{"formula": "ordered PdGe0.75Si0.25", "sg": "Pm", "xc": "r²SCAN", "interband ε2 (3 eV)": 15, "interband ε2 (5 eV)": 9.2}
{"formula": "AgIn2Sn", "sg": "P-3m1", "xc": "r²SCAN", "mean Bader charge (Ag) [e]": -0.42, "mean Bader charge (In) [e]": 0.28, "mean Bader charge (Sn) [e]": -0.13}
{"formula": "Mg3PN", "sg": "P21/m", "xc": "r²SCAN", "mean electron effective mass [electron masses]": 0.28}
{"formula": "CoTa2Ti2", "sg": "I4/mmm", "xc": "r²SCAN", "unscreened plasma energy of free electrons [eV]": 4.91, "least unscreened plasma energy over polarisations [eV]": 2.08, "lowest plasmon [eV]": 19.75, "plasmonic quality −ε1/ε2 at 633 nm": 0.18, "sunlight absorbed by an opaque piece [%]": 37, "daylight through a 10 nm film [%]": 23}
{"formula": "Ni8MnZr3", "sg": "R3m", "xc": "r²SCAN", "electrons per atom (filled shells, Zr 4d)": 3.2, "band centre from the Fermi level (filled shells, Zr 4d) [eV]": -2.75, "electrons per atom (filled shells, Mn 3d)": 5.5, "band centre from the Fermi level (filled shells, Mn 3d) [eV]": -3.32, "electrons per atom (filled shells, Ni 3d)": 8.8, "band centre from the Fermi level (filled shells, Ni 3d) [eV]": -2.27}
{"formula": "BaPtAgSn2", "sg": "P4/nmm", "xc": "r²SCAN", "mean Bader charge (Ba) [e]": 1.29, "mean Bader charge (Pt) [e]": -1.34, "mean Bader charge (Ag) [e]": -0.42, "mean Bader charge (Sn) [e]": 0.24}
{"formula": "A15 trivanadium silicide", "xc": "r²SCAN", "reflectance (450 nm) [%]": 59, "reflectance (550 nm) [%]": 59, "reflectance (633 nm) [%]": 60, "reflectance (650 nm) [%]": 60}
{"formula": "Rh3InGa2", "sg": "P4/mmm", "xc": "r²SCAN", "states at the Fermi level [per eV per atom]": 0.27}
{"formula": "KHgI3", "sg": "Pna21", "xc": "r²SCAN+rVV10", "mean Bader basin volume (K) [Å³]": 22.9, "mean Bader basin volume (Hg) [Å³]": 28.2, "mean Bader basin volume (I) [Å³]": 50.4}
{"formula": "CuGa5Se8", "sg": "P-42m", "xc": "r²SCAN", "field gradient Vzz (Cu) [×10²¹ V/m²]": -1.77, "field gradient's asymmetry (Cu)": 0.00, "quadrupole coupling size (Cu) [MHz]": 9.42, "highest NQR line (Cu) [MHz]": 4.71}
{"formula": "LaRuAsF", "sg": "P4/nmm", "xc": "r²SCAN", "field gradient Vzz (La) [×10²¹ V/m²]": -2.27, "field gradient's asymmetry (La)": 0.00, "quadrupole coupling size (La) [MHz]": 11.3, "highest NQR line (La) [MHz]": 2.42, "field gradient Vzz (Ru) [×10²¹ V/m²]": 1.77, "field gradient's asymmetry (Ru)": 0.00}
{"formula": "ZnCu3Cs2F12", "sg": "R-3m", "xc": "r²SCAN", "calculated band gap [eV]": 0.0}